Relaxed structures from a DFT study of these cases:
- an O vacancy with added 2 H near the interface of amorphous HfO2 on amorphous InGa3Zn2O8
- an O vacancy near the interface of amorphous HfO2 on amorphous InGa3Zn2O8

They can include metastable forms and reference structures, such as a clean host or a free molecule. Learned potentials proposed many of the starting structures, and made any amorphous part.

A periodic cell (Ga30H2Hf40In10O159Zn20, charge +1, net moment 1 μB), relaxed in r2SCAN:
261
Lattice="11 0 0 0 11 0 0 0 25.96" pbc="T T T"
O 6.308 8.395 0.01
Ga 0.867 4.843 0.216
O 0.615 1.315 0.344
Ga 1.819 9.342 0.547
O 4.507 5.738 0.736
O 4.279 10.986 0.655
O 0.604 7.985 0.779
O 3.462 8.46 0.914
Zn 4.763 1.888 0.987
O 10.269 5.822 0.952
In 9.707 2.446 1.07
O 7.688 9.962 1.344
Zn 7.271 0.856 1.735
O 1.831 5.498 1.704
O 7.178 5.876 1.713
Zn 7.088 7.974 1.797
In 9.779 9.836 1.835
O 1.019 10.351 1.915
Ga 1.385 1.295 2.098
O 6.214 2.618 2.138
Zn 5.719 4.577 2.113
Ga 4.499 9.77 2.093
O 3.143 2.024 2.157
Ga 0.502 6.775 2.278
O 9.069 7.791 2.312
O 0.576 3.035 2.353
O 9.328 0.878 2.462
O 8.888 3.725 2.543
Ga 8.896 5.606 2.525
In 3.457 6.768 2.473
Zn 2.637 3.832 2.701
O 5.226 8.075 2.857
O 5.757 0.055 2.99
O 1.693 7.865 3.167
O 4.235 4.899 3.384
O 3.33 10.165 3.466
Zn 7.562 2.852 3.622
O 10.585 5.793 3.566
Zn 4.042 1.011 3.678
Ga 1.492 9.676 3.723
Ga 0.162 4.063 3.867
O 1.166 0.768 4.032
O 10.305 9.659 3.993
O 8.16 6.074 4.27
In 10.078 0.815 4.491
In 9.063 7.959 4.474
Ga 6.735 10.652 4.475
O 1.894 4.233 4.571
Ga 5.451 7.89 4.706
O 7.101 8.887 4.682
O 8.005 0.994 4.918
O 3.445 6.891 4.875
O 10.219 2.976 5.018
O 6.603 3.582 5.071
Ga 3.451 5.044 5.17
O 3.71 1.957 5.255
Ga 7.205 5.212 5.532
O 1.619 9.358 5.596
O 5.865 6.437 5.713
O 5.899 0.212 6.022
In 1.903 1.272 5.976
Zn 5.077 2.92 6.127
Ga 2.735 8.035 6.1
O 4.554 8.701 6.348
O 9.726 7.922 6.446
O 10.8 0.361 6.548
Zn 10.979 9.361 6.63
Ga 7.477 1.133 6.749
Ga 10.438 3.405 6.784
O 4.061 4.513 6.857
Ga 4.707 10.392 7.113
O 1.076 2.699 7.279
O 7.894 5.234 7.274
O 10.493 5.152 7.295
O 3.012 0.065 7.399
Zn 5.631 7.245 7.402
O 6.331 2.358 7.537
O 9.1 2.322 7.585
Ga 9.111 6.633 7.601
O 2.01 7.436 7.687
O 8.29 10.795 7.83
Ga 9.943 0.63 8.235
Zn 0.924 5.876 8.218
O 7.38 7.69 8.23
In 7.697 3.619 8.638
O 0.321 9.88 8.664
O 5.684 10.465 8.694
Ga 4.212 4.66 8.771
O 4.548 6.658 8.902
Ga 7.427 9.458 8.863
Ga 2.138 10.352 8.856
Zn 1.757 2.654 8.98
Zn 5.439 1.55 9.098
O 3.804 2.816 9.164
O 10.175 6.937 9.202
Ga 2.822 7.378 9.406
O 3.41 9.178 9.523
O 6.017 4.602 9.611
O 2.369 5.45 9.557
O 1.986 0.755 10.006
Ga 10.683 8.705 10.005
O 9.921 1.077 10.098
O 7.108 2.03 10.086
In 6.384 6.638 10.127
O 8.912 9.411 10.176
O 8.845 4.166 10.447
O 6.413 8.814 10.472
O 1.324 7.854 10.572
Ga 4.819 9.771 10.593
Ga 9.565 5.883 10.664
O 1.223 3.157 10.762
O 4.865 0.689 10.899
Ga 8.287 0.934 10.999
Zn 0.506 0.455 11.181
In 3.232 2.109 11.176
O 8.171 6.882 11.205
Ga 1.885 4.886 11.39
H 5.61 0.749 11.519
Zn 7.221 3.512 11.469
O 10.996 5.312 11.643
O 3.603 4.106 11.661
Ga 7.926 8.825 11.696
O 0.077 9.625 11.847
O 5.249 6.653 11.894
In 10.315 3.104 11.983
O 7.455 10.762 12.171
O 4.474 9.371 12.349
O 8.29 2.135 12.491
Ga 4.893 5.028 12.499
Ga 1.137 8.064 12.464
H 6.174 3.987 12.649
O 2.106 6.356 12.768
O 2.958 1.087 12.934
O 0.09 1.313 12.908
Zn 5.699 8.089 13.18
O 1.3 3.762 13.338
O 10.6 7.426 13.384
O 7.608 8.321 13.407
Zn 10.365 10.411 13.461
Zn 3.399 10.264 13.576
O 9.653 4.202 13.688
Hf 0.202 5.513 13.825
O 2.134 8.635 14.025
Hf 7.394 0.838 14.081
Hf 1.733 2.052 14.155
O 4.303 5.223 14.251
Zn 9 7.579 14.538
Hf 3.152 6.915 14.642
O 8.861 10.689 14.684
O 5.671 1.925 14.811
O 4.926 7.88 14.942
O 0.316 10.535 15.125
O 6.949 4.657 15.169
O 6.152 10.492 15.233
O 8.524 2.111 15.308
O 1.62 5.716 15.298
Hf 5.141 3.777 15.372
O 3.045 10.832 15.404
O 3.121 2.892 15.522
O 9.985 5.894 15.541
Hf 8.783 4.14 15.572
O 0.642 1.939 15.844
Hf 9.953 0.823 16.094
O 8.012 7.819 16.186
Hf 1.542 9.406 16.163
Hf 4.723 0.547 16.291
Hf 6.2 8.721 16.373
O 2.709 7.669 16.559
O 10.943 8.063 16.754
O 10.952 4.036 16.99
Hf 0.572 6.114 17.011
Hf 1.834 2.981 17.224
O 5.289 4.077 17.283
O 8.327 4.392 17.546
O 4.754 9.786 17.468
O 5.473 7.212 17.619
O 9.977 10.395 17.55
O 6.032 1.203 17.698
Hf 9.105 8.501 17.82
O 3.504 1.791 17.877
O 9.524 1.859 17.866
O 2.121 10.078 17.897
O 2.134 4.868 17.977
O 7.359 9.617 17.984
Hf 6.769 5.639 18.057
Hf 3.628 8.088 18.42
O 1.041 1.737 18.641
Hf 9.988 3.681 18.809
O 8.154 6.888 18.79
Hf 5.251 2.775 18.914
O 10.688 5.791 18.85
O 1.666 7.563 19.04
Hf 6.562 0.014 19.346
Hf 10.161 0.493 19.255
Hf 2.69 0.471 19.352
O 6.093 4.718 19.623
O 10.107 8.411 19.595
O 3.827 6.419 19.656
O 6.962 2.104 19.861
Hf 1.775 5.658 19.901
O 4.673 0.933 20.009
O 3.448 9.441 20.021
O 0.688 3.938 20.238
O 8.765 4.542 20.15
O 0.814 10.744 20.194
O 8.46 10.824 20.159
O 9.852 2.135 20.462
O 4.137 3.43 20.473
Hf 9.452 6.473 20.468
Hf 0.898 8.756 20.569
O 6.216 9.79 20.989
O 2.359 1.611 21.136
Hf 7.623 3.312 21.344
Hf 4.699 5.319 21.256
O 0.391 6.763 21.284
O 8.098 7.687 21.377
Hf 0.564 2.369 21.51
O 2.629 5.575 21.741
Hf 4.407 9.052 21.863
Hf 8.17 9.63 21.869
O 5.312 7.187 22.01
O 10.313 9.472 21.975
Hf 4.187 2.017 22.062
O 6.604 4.897 22.089
O 2.317 8.422 22.098
O 9.112 5.619 22.41
O 6.209 2.156 22.511
O 4.213 10.962 22.52
O 4.211 3.986 22.94
O 8.681 2.825 22.989
Hf 7.25 6.669 22.967
O 0.464 3.517 23.116
Hf 1.642 6.757 23.093
O 0.436 0.96 23.209
O 7.255 8.703 23.533
O 8.718 10.767 23.527
Hf 10.718 10.172 23.79
Hf 9.629 4.41 23.929
O 3.164 1.709 24.027
O 0.339 8.197 23.964
O 4.292 8.918 24.012
Hf 7.09 2.192 24.42
O 3.123 6.37 24.397
O 0.325 5.789 24.521
O 5.812 5.976 24.491
Hf 3.919 10.849 24.561
O 6.062 0.3 24.668
Hf 1.256 2.199 24.651
O 8.539 6.459 24.693
Hf 4.139 4.495 24.839
O 1.903 10.269 24.932
O 8.044 3.879 25.153
Hf 7.513 9.986 25.18
O 5.415 2.997 25.403
Hf 10.207 7.359 25.408
Hf 4.653 7.467 25.374
O 10.684 3.493 25.524
O 2.329 3.826 25.488
O 9.63 9.406 25.539
Zn 7.203 5.462 25.826
O 8.188 1.228 25.881

A periodic cell (Ga30H2Hf40In10O159Zn20, charge +2), relaxed in r2SCAN:
261
Lattice="11 0 0 0 11 0 0 0 25.96" pbc="T T T"
O 6.309 8.386 -0.001
Ga 0.858 4.836 0.226
O 0.619 1.317 0.362
Ga 1.817 9.343 0.551
O 4.516 5.733 0.727
O 4.277 10.985 0.653
O 0.591 7.997 0.783
O 3.463 8.46 0.907
Zn 4.76 1.885 0.99
O 10.265 5.823 0.96
In 9.706 2.445 1.082
O 7.689 9.961 1.332
Zn 7.268 0.856 1.722
O 1.834 5.505 1.701
O 7.183 5.881 1.712
Zn 7.094 7.976 1.79
In 9.78 9.836 1.832
O 1.022 10.355 1.923
Ga 1.392 1.299 2.111
O 6.216 2.621 2.139
Zn 5.725 4.578 2.097
Ga 4.503 9.776 2.091
O 3.149 2.026 2.168
Ga 0.505 6.78 2.278
O 9.071 7.8 2.317
O 0.581 3.043 2.356
O 9.327 0.874 2.463
Ga 8.9 5.607 2.526
In 3.462 6.776 2.461
O 8.886 3.724 2.552
Zn 2.642 3.839 2.695
O 5.235 8.084 2.848
O 5.764 0.063 2.983
O 1.699 7.869 3.163
O 4.245 4.91 3.369
O 3.338 10.172 3.467
Zn 7.552 2.862 3.628
O 10.589 5.801 3.568
Zn 4.047 1.015 3.693
Ga 1.499 9.678 3.723
Ga 0.174 4.074 3.867
O 1.173 0.774 4.043
O 10.308 9.663 3.995
O 8.169 6.077 4.271
In 10.087 0.816 4.491
In 9.073 7.963 4.48
Ga 6.75 10.664 4.463
O 1.904 4.255 4.565
Ga 5.463 7.896 4.694
O 7.113 8.901 4.681
O 8.023 0.997 4.921
O 3.471 6.911 4.861
O 10.241 2.977 5.017
O 6.613 3.573 5.1
Ga 3.466 5.062 5.144
O 3.697 1.977 5.26
Ga 7.215 5.212 5.534
O 1.634 9.367 5.591
O 5.897 6.459 5.713
O 5.888 0.259 5.98
In 1.907 1.273 5.994
Ga 2.76 8.052 6.092
Zn 5.072 2.914 6.155
O 4.574 8.722 6.319
O 10.825 0.352 6.544
O 9.744 7.926 6.455
Ga 7.473 1.137 6.748
Zn 0.016 9.35 6.655
Ga 10.438 3.423 6.778
O 4.091 4.553 6.814
Ga 4.735 10.407 7.093
O 1.041 2.669 7.308
O 7.954 5.214 7.251
O 10.542 5.167 7.28
O 3.042 0.076 7.398
Zn 5.653 7.285 7.39
O 6.327 2.342 7.568
O 9.099 2.333 7.565
Ga 9.144 6.623 7.601
O 2.035 7.47 7.685
O 8.324 10.795 7.791
Ga 9.954 0.652 8.2
Zn 0.948 5.919 8.218
O 7.413 7.664 8.23
In 7.709 3.634 8.648
O 5.777 10.395 8.607
Ga 4.247 4.719 8.719
O 0.387 9.868 8.666
Ga 7.463 9.446 8.833
O 4.559 6.699 8.871
Ga 2.196 10.392 8.883
Zn 1.74 2.736 9
Zn 5.506 1.541 9.143
O 3.761 2.933 9.084
O 10.219 6.918 9.208
Ga 2.858 7.438 9.41
O 6.035 4.662 9.533
O 3.455 9.216 9.537
O 2.376 5.519 9.561
O 1.953 0.801 10.01
Ga 10.714 8.689 9.984
O 9.951 1.052 10.05
O 7.189 2.086 10.103
In 6.403 6.676 10.108
O 8.949 9.379 10.115
O 8.903 4.183 10.413
O 6.443 8.856 10.481
O 1.353 7.88 10.606
Ga 4.883 9.926 10.586
O 4.815 0.744 10.72
Ga 9.604 5.874 10.69
O 1.274 3.193 10.815
Ga 8.329 0.945 10.98
Zn 0.479 0.366 11.124
In 3.338 2.134 11.065
O 8.201 6.886 11.197
Ga 1.933 4.943 11.36
Zn 7.369 3.507 11.53
O 3.621 4.13 11.675
O 0.038 5.31 11.687
Ga 7.967 8.831 11.67
O 5.214 6.672 11.837
O 0.011 9.583 11.866
In 10.438 3.083 12.081
O 7.678 10.729 12.199
O 4.491 9.382 12.311
O 8.458 2.114 12.483
Ga 4.941 5.037 12.467
Ga 1.127 8.065 12.498
H 6.355 4.196 12.597
O 2.119 6.349 12.809
O 0.28 1.206 12.882
O 3.425 1.417 13.052
Zn 5.707 8.066 13.111
H 4.311 1.662 13.439
O 10.617 7.396 13.422
O 7.599 8.314 13.385
O 1.222 3.648 13.494
Zn 10.238 10.387 13.451
O 9.594 4.25 13.697
Zn 3.639 10.179 13.68
Hf 0.222 5.476 13.87
Hf 7.342 0.858 14.05
O 2.112 8.624 14.091
Hf 1.756 1.896 14.237
O 4.373 5.239 14.245
O 5.748 2.179 14.295
Zn 8.997 7.559 14.494
Hf 3.168 6.903 14.66
O 8.775 10.67 14.763
O 4.904 7.97 14.886
O 0.255 10.515 15.084
O 2.921 0.004 15.186
O 8.487 2.122 15.299
Hf 5.112 3.741 15.344
O 1.65 5.709 15.34
O 5.908 10.624 15.3
O 6.928 4.807 15.497
O 3.139 2.874 15.563
Hf 8.779 4.146 15.616
O 10.001 5.88 15.587
O 0.644 1.88 15.889
Hf 9.903 0.799 16.108
O 8.034 7.854 16.128
Hf 1.47 9.387 16.118
Hf 6.24 8.747 16.305
O 2.742 7.708 16.567
Hf 4.353 0.302 16.652
O 10.976 8.062 16.756
O 10.953 4.005 16.985
Hf 0.574 6.095 17.04
Hf 1.812 2.988 17.244
O 5.219 3.999 17.284
O 5.505 7.17 17.504
O 10.054 10.358 17.548
O 8.389 4.302 17.609
O 4.836 9.648 17.638
O 2.381 10.352 17.631
O 5.902 1.163 17.654
Hf 9.092 8.469 17.811
O 9.48 1.806 17.876
Hf 6.761 5.544 17.899
O 7.398 9.634 17.924
O 3.441 1.807 17.952
O 2.125 4.859 17.994
Hf 3.671 7.972 18.427
O 0.982 1.788 18.696
O 8.152 6.82 18.703
Hf 10.006 3.627 18.825
Hf 5.236 2.763 18.913
O 10.694 5.745 18.861
O 1.666 7.539 19.003
Hf 10.131 0.461 19.259
Hf 6.53 10.985 19.318
Hf 2.638 0.489 19.431
O 6.107 4.68 19.552
O 3.846 6.36 19.63
O 10.097 8.356 19.579
O 6.948 2.042 19.829
Hf 1.757 5.626 19.923
O 4.631 0.897 20.018
O 3.359 9.397 19.994
O 0.818 10.648 20.071
O 8.431 10.78 20.131
O 8.796 4.49 20.184
O 0.687 3.931 20.286
Hf 9.421 6.442 20.442
O 9.829 2.092 20.491
O 4.127 3.405 20.482
Hf 0.898 8.696 20.573
O 6.186 9.767 20.954
O 2.312 1.596 21.183
Hf 4.724 5.288 21.239
Hf 7.618 3.263 21.32
O 0.382 6.727 21.275
O 8.067 7.67 21.335
Hf 0.521 2.379 21.555
O 2.648 5.581 21.738
Hf 4.376 9.034 21.849
Hf 8.151 9.605 21.847
O 10.309 9.477 21.942
O 5.296 7.173 21.987
Hf 4.178 2.005 22.079
O 6.617 4.875 22.052
O 2.301 8.399 22.109
O 9.111 5.644 22.418
O 6.2 2.133 22.503
O 4.187 10.944 22.512
O 4.218 3.977 22.939
O 8.675 2.83 22.982
Hf 7.245 6.657 22.953
O 0.459 3.532 23.144
Hf 1.631 6.73 23.104
O 0.415 0.961 23.228
O 7.251 8.684 23.515
O 8.706 10.748 23.506
Hf 10.701 10.16 23.774
Hf 9.612 4.419 23.935
O 0.318 8.184 23.946
O 3.161 1.7 24.033
O 4.291 8.905 23.996
Hf 7.085 2.189 24.419
O 3.112 6.361 24.405
O 0.317 5.786 24.536
O 5.807 5.969 24.472
Hf 3.913 10.835 24.56
O 6.058 0.29 24.66
Hf 1.253 2.193 24.67
O 8.531 6.457 24.697
Hf 4.135 4.487 24.839
O 1.9 10.261 24.932
O 8.025 3.883 25.146
Hf 7.507 9.975 25.167
O 5.408 2.989 25.404
Hf 10.198 7.358 25.41
Hf 4.653 7.461 25.364
O 10.669 3.489 25.532
O 2.325 3.819 25.496
O 9.626 9.407 25.529
Zn 7.192 5.47 25.824
O 8.186 1.23 25.874

A periodic cell (Ga30H2Hf40In10O159Zn20, charge +2), relaxed in r2SCAN:
261
Lattice="11 0 0 0 11 0 0 0 25.96" pbc="T T T"
O 6.312 8.399 0.017
Ga 0.868 4.862 0.208
O 0.613 1.322 0.337
Ga 1.826 9.349 0.539
O 4.516 5.749 0.726
O 4.281 10.984 0.658
O 0.601 8.002 0.792
O 10.273 5.835 0.948
O 3.463 8.459 0.919
Zn 4.767 1.886 0.985
In 9.724 2.44 1.077
O 7.693 9.961 1.353
Zn 7.28 0.857 1.742
O 1.835 5.509 1.698
O 7.182 5.874 1.713
Zn 7.094 7.974 1.804
In 9.78 9.825 1.842
O 1.02 10.356 1.905
Ga 1.389 1.289 2.092
O 6.219 2.608 2.145
Zn 5.728 4.567 2.081
Ga 4.507 9.763 2.092
O 3.145 2.017 2.155
Ga 0.504 6.774 2.282
O 9.065 7.779 2.332
O 0.583 3.029 2.353
O 9.338 0.868 2.47
O 8.895 3.722 2.54
Ga 8.896 5.604 2.528
In 3.466 6.765 2.466
Zn 2.622 3.83 2.673
O 5.241 8.065 2.861
O 5.767 0.04 2.985
O 1.692 7.856 3.186
O 4.246 4.873 3.351
O 3.331 10.158 3.456
Zn 7.569 2.861 3.619
O 10.583 5.786 3.566
Zn 4.052 1.002 3.668
Ga 1.488 9.674 3.704
Ga 0.157 4.049 3.869
O 1.162 0.747 4.029
O 10.322 9.63 3.99
O 8.16 6.044 4.288
In 10.085 0.78 4.497
O 1.892 4.253 4.545
In 9.099 7.919 4.497
Ga 6.752 10.614 4.456
Ga 5.505 7.837 4.7
O 7.136 8.855 4.682
O 3.485 6.87 4.84
O 8.028 0.932 4.933
O 10.214 2.934 4.996
O 6.628 3.52 5.106
Ga 3.474 5.015 5.119
O 3.693 1.914 5.26
Ga 7.227 5.158 5.559
O 1.656 9.397 5.586
O 5.897 6.399 5.736
O 5.882 0.202 5.972
In 1.922 1.144 5.977
Ga 2.784 8.059 6.025
Zn 5.089 2.831 6.139
O 4.594 8.664 6.316
O 9.77 7.87 6.476
O 10.815 0.281 6.569
Ga 7.47 1.062 6.747
Zn 0.047 9.29 6.69
Ga 10.449 3.342 6.764
O 4.093 4.473 6.776
Ga 4.754 10.34 7.097
O 1.083 2.612 7.224
O 10.505 5.113 7.17
O 7.944 5.142 7.282
O 3.065 0.011 7.44
Zn 5.64 7.202 7.426
O 6.326 2.263 7.572
O 9.109 2.276 7.577
Ga 9.102 6.58 7.619
O 2.04 7.491 7.622
O 8.306 10.715 7.8
Zn 0.964 5.91 7.915
Ga 9.917 0.59 8.203
O 7.401 7.587 8.236
O 5.788 10.307 8.609
In 7.708 3.555 8.684
Ga 4.23 4.619 8.657
O 0.436 9.783 8.706
Zn 1.786 2.445 8.917
O 4.519 6.616 8.898
Ga 7.46 9.349 8.86
Ga 2.237 10.3 8.926
Zn 5.583 1.356 9.135
O 3.748 2.834 9.101
O 10.194 6.824 9.208
O 2.3 5.405 9.292
O 5.996 4.581 9.447
Ga 2.824 7.363 9.364
O 3.471 9.124 9.603
Ga 10.728 8.59 9.997
O 2.053 0.723 10.069
O 9.916 0.92 10.05
O 7.206 1.985 10.085
O 8.953 9.264 10.134
In 6.337 6.527 10.189
O 0.873 3.037 10.534
O 8.817 4.104 10.523
O 6.423 8.745 10.511
O 1.372 7.738 10.601
Ga 9.557 5.793 10.691
Ga 4.875 9.805 10.702
O 4.9 0.634 10.77
Ga 1.618 4.671 10.859
Ga 8.303 0.846 10.992
Zn 0.487 0.337 11.084
In 3.478 2.064 11.079
O 8.159 6.797 11.207
O 3.263 4.116 11.537
Zn 7.15 3.4 11.607
O 0.087 5.335 11.647
Ga 7.965 8.72 11.691
O 0.088 9.523 11.844
O 5.185 6.573 11.912
In 10.313 2.989 12.056
O 7.691 10.614 12.213
H 5.885 3.78 12.445
O 4.517 9.31 12.434
O 8.386 2.016 12.503
Ga 3.961 5.439 12.509
Ga 1.177 8.021 12.504
O 0.225 1.164 12.83
O 2.315 6.424 12.901
O 3.364 1.356 13.054
Zn 5.748 7.941 13.198
O 10.682 7.316 13.4
O 7.645 8.206 13.423
Zn 10.334 10.347 13.44
H 4.222 1.54 13.501
O 1.196 3.522 13.478
O 9.62 4.218 13.644
Hf 0.288 5.38 13.823
Zn 3.596 10.015 13.831
Hf 7.414 0.769 14.051
O 2.053 8.659 14.159
Hf 1.676 1.754 14.272
O 4.227 5.3 14.333
Zn 9.008 7.446 14.555
O 5.618 1.904 14.697
O 8.889 10.657 14.742
Hf 3.116 7.003 14.846
O 4.882 8.005 14.957
O 0.409 10.743 15.035
O 6.941 4.698 15.124
O 6.123 10.533 15.232
O 8.484 2.102 15.288
Hf 5.143 3.799 15.266
O 2.995 10.973 15.343
O 1.62 5.682 15.358
O 3.145 2.805 15.55
Hf 8.742 4.139 15.536
O 9.982 5.856 15.508
O 0.608 2.012 15.932
Hf 9.928 0.872 16.115
O 7.97 7.797 16.22
Hf 4.696 0.644 16.324
Hf 1.355 9.461 16.259
Hf 6.198 8.796 16.394
O 2.609 7.776 16.657
O 10.865 8.061 16.716
O 10.939 4.064 17.026
Hf 0.508 6.096 17.011
Hf 1.858 3.039 17.238
O 5.293 4.089 17.191
O 8.319 4.428 17.51
O 4.742 9.873 17.462
O 10.148 10.398 17.511
O 5.43 7.285 17.61
O 6.044 1.279 17.681
Hf 9.073 8.532 17.834
O 3.51 1.845 17.918
O 9.48 1.856 17.881
O 2.119 10.17 17.893
O 2.116 4.932 17.994
Hf 6.759 5.704 17.978
O 7.395 9.719 17.951
Hf 3.602 8.174 18.466
O 1.04 1.804 18.666
Hf 9.973 3.697 18.818
O 8.132 6.93 18.791
Hf 5.266 2.861 18.891
O 10.668 5.842 18.864
O 1.641 7.659 19.099
Hf 10.176 0.513 19.265
Hf 6.57 0.104 19.362
Hf 2.703 0.53 19.383
O 6.038 4.821 19.535
O 10.074 8.466 19.601
O 3.796 6.499 19.667
O 6.973 2.177 19.858
Hf 1.745 5.729 19.911
O 4.702 0.996 20.015
O 3.478 9.528 20.032
O 8.733 4.57 20.122
O 0.823 10.79 20.216
O 8.469 10.869 20.164
O 0.662 3.996 20.25
O 9.858 2.162 20.463
O 4.158 3.475 20.467
Hf 9.427 6.492 20.472
Hf 0.849 8.804 20.628
O 6.227 9.838 20.979
O 2.376 1.664 21.148
Hf 4.689 5.367 21.23
O 0.357 6.8 21.31
Hf 7.651 3.34 21.376
O 8.102 7.717 21.392
Hf 0.573 2.413 21.508
O 2.617 5.607 21.738
Hf 4.415 9.093 21.872
Hf 8.158 9.664 21.88
O 6.591 4.928 22.037
O 5.313 7.224 22.01
O 10.299 9.51 21.995
Hf 4.21 2.062 22.065
O 2.323 8.454 22.095
O 9.079 5.598 22.395
O 4.231 0.001 22.525
O 6.23 2.188 22.523
O 4.217 4.021 22.932
O 8.702 2.829 23.01
Hf 7.236 6.688 22.963
O 0.471 3.543 23.122
Hf 1.647 6.788 23.101
O 0.439 0.984 23.207
O 7.241 8.727 23.534
O 8.708 10.793 23.545
Hf 10.714 10.209 23.814
Hf 9.632 4.431 23.939
O 3.173 1.741 24.033
O 0.344 8.231 23.971
O 4.292 8.946 24.017
Hf 7.103 2.205 24.437
O 3.123 6.389 24.401
O 0.325 5.813 24.516
O 5.815 5.993 24.48
Hf 1.26 2.22 24.649
Hf 3.922 10.88 24.564
O 6.066 0.32 24.686
O 8.545 6.486 24.68
Hf 4.141 4.507 24.837
O 1.908 10.291 24.934
O 8.038 3.906 25.149
Hf 7.509 9.995 25.189
O 5.418 3.013 25.414
Hf 10.211 7.378 25.409
Hf 4.655 7.484 25.368
O 10.685 3.508 25.529
O 2.33 3.846 25.488
O 9.628 9.422 25.55
Zn 7.208 5.495 25.82
O 8.198 1.245 25.899
